Calculated properties

r²SCAN run on K2CdSnS4 (space group I-42m) finished: volume = 25.7 Å³/atom
r2SCAN+D3(BJ) run on Pt3TiTeSe7 (space group Cm), 2D form, 1 layer finished: calculated minimum vertical band gap = 0.972 eV
MS1 run on Sc2Pd2Sn (space group P4/mbm), (100)-oriented surface, 11.2 Å film finished: density of states within about 0.2 eV of the Fermi energy = 0.497 states/eV per atom
HSE06 run on Co2AuSn4 (space group R-3m), (0001) surface, 9.0 Å film (remark: doubtful: it includes the strain energy of another functional's geometry) finished: surface energy σ = 1.02 J/m^2
r2SCAN+SOC run on LaIn3Bi2 (space group C2/c), (001)-oriented surface, 4.6 Å film (remark: doubtful: it includes the strain energy of another functional's geometry) finished: surface energy σ = 0.41 J/m^2
r²SCAN run on V2Pt3S3Se7, neutral point defect Va_Se (site 6 of 7) in a sheet, 30-atom cell (remark: doubtful: the moment doesn't fit the electron count, so bands are partly filled on this k-mesh) finished: total spin moment per cell = 2.892 μ_B, max. atomic spin moment ms = 1.325 μ_B
MACE-MPA-0 (machine-learned potential) run on Ni6SnTe2 (space group I4mm), (100)-oriented surface, 5.6 Å film finished: surface energy σ = 1.15 J/m^2
r2SCAN+D3(BJ) run on HBiSe2O6 (space group Cmc21), 2D form, 1 layer finished: calculated minimum vertical band gap = 4.479 eV
HSE06 run on InN, point defect Bi_In, 1 in 18 finished: calculated maximum bandgap in the neighbourhood of the Fermi energy = 0.628 eV, calculated highest occupied to lowest unoccupied eigenvalue gap = 0.628 eV; vs expt.: undoped InN (P63mc): band gap 0.68 eV (300 K, direct)
GGA-PBEsol run on Ca5Ir3O12 (space group P-62m), In substituting for Ir, 1 in 6 finished: substitution energy = -0.76 eV
r2SCAN-L run on HfPdAs (space group P-62m) finished: density of states within about 0.2 eV of the Fermi energy = 0.621 states/eV per atom
DD-r2SCANH run on Cd3Zn3S4Se2 (space group P-4m2), neutral point defect Vac_S (site 2 of 2), 24-atom cell finished: calculated maximum bandgap in the neighbourhood of the Fermi energy = 2.426 eV, calculated highest occupied to lowest unoccupied eigenvalue gap = 2.426 eV
OFR2 run on PbCrO4 (space group I41/a) finished: electron effective mass m* = 1.06 m0
r2SCAN+SOC run on ZrAu (space group P4/mmm), point defect Li_Au, 1 in 16 (remark: doubtful: it includes the strain energy of another functional's geometry) finished: substitution energy = 1.18 eV
DD-r2SCANH run on melilite-type Sr2CoGe2O7, point defect Sb_Co, 1 in 4 (remark: doubtful: the moment doesn't fit the electron count, so bands are partly filled on this k-mesh) finished: calculated maximum bandgap in the neighbourhood of the Fermi energy = 4.304 eV, calculated highest occupied to lowest unoccupied eigenvalue gap = 0.000 eV, total spin moment per cell = 8.75 μ_B, max. atomic spin moment ms = 2.651 μ_B
PET-OMat-S (machine-learned potential) run on Sc4AsSe3 (space group I4/mmm) finished: Voigt–Reuss–Hill shear modulus = 41.16 GPa, E_Hill = 105.4 GPa, single-crystal elastic constant C11 = 188.5 GPa, single-crystal elastic constant C12 = 29.85 GPa, single-crystal elastic constant C13 = 30.05 GPa, single-crystal elastic constant C33 = 164.6 GPa
r²SCAN run on RhSn2 (space group I4/mcm) finished: density of states within about 0.2 eV of the Fermi energy = 0.379 states/eV per atom
HSE06 run on Fe2Pd7 (space group Fmmm), (010)-oriented surface, 11.3 Å film finished: work function φ = 4.64 eV
r²SCAN run on MgGeO3 ilmenite, point defect In_Mg, 1 in 8 finished: cell parameter a = 5.000 Å, lattice constant c = 13.90 Å, average distance from the impurity site to the 6 nearest atoms = 2.205 Å, atomic volume change ΔΩ/Ω0 = 3.450 %
GGA-PBEsol run on Cs3Rb2I5, (100) film, about 8 Å thick ({211} on the underlying cubic axes), with K for the outermost Cs finished: avg. NN distance rNN = 3.370 Å, geometric thickness (center to center of the outermost atoms) = 5.459 Å, nearest-neighbour distance from a substitution site to the rest of the slab = 3.264 Å
vdW-DF run on ScInSi2O7 (space group Imma) finished: electron effective mass m* = 0.49 m0
HSE06 run on MgCd3Se2Te2 (space group Amm2), Bi substituting for Se, 1 in 8 finished: calculated maximum bandgap in the neighbourhood of the Fermi energy = 0.420 eV, calculated highest occupied to lowest unoccupied eigenvalue gap = 0.205 eV, total spin moment per cell = 1 μ_B, max. atomic spin moment ms = 0.312 μ_B
r2SCAN+D3(BJ) run on MgH4O2I2 (space group C2/m), point defect Te_I, 1 in 6 finished: total spin moment per cell = 1 μ_B, max. atomic spin moment ms = 0.396 μ_B
mBEEF run on Al2SiTe (space group I-42d), (110)-oriented surface, 6.3 Å film (remark: doubtful: it includes the strain energy of another functional's geometry) finished: surface energy σ = 0.77 J/m^2
HSE06 run on RhSn4 (space group I41/acd), (110)-oriented surface, 4.4 Å film finished: density of states within about 0.2 eV of the Fermi energy = 0.333 states/eV per atom
r²SCAN run on PtNiCu2 (space group P4mm) (remark: doubtful) finished: magnetization M = 0.20 μ_B/atom
r2SCAN+D3(BJ) run on SO3 (space group P21/c), point defect Sb_S, 25% Sb finished: total spin moment per cell = 1 μ_B, max. atomic spin moment ms = 0.790 μ_B
r²SCAN run on Mg7In2 (space group P-31m), (11-20)-oriented surface, 5.5 Å film (remark: doubtful: the cells may differ in a second way, such as a distortion that only some of them made, so their differences needn't come from the stated change) finished: density of states within about 0.2 eV of the Fermi energy = 0.359 states/eV per atom
SevenNet-l3i5 (machine-learned potential) run on PuO2 (space group Fm-3m), N substituting for O, 1 in 16 finished: substitution energy = 3.66 eV
GGA-PBEsol run on Zr2Sn (space group P63/mmc) finished: bulk modulus = 117 GPa
GGA-PBEsol run on NbSi4C5 (space group R3m) finished: density of states within about 0.4 eV of the Fermi energy = 0.237 states/eV per atom
r2SCAN+SOC run on SrMgPtGa2 (space group Imm2), (100)-oriented surface, 8.7 Å film (remark: doubtful: it includes the strain energy of another functional's geometry) finished: surface energy σ = 1.00 J/m^2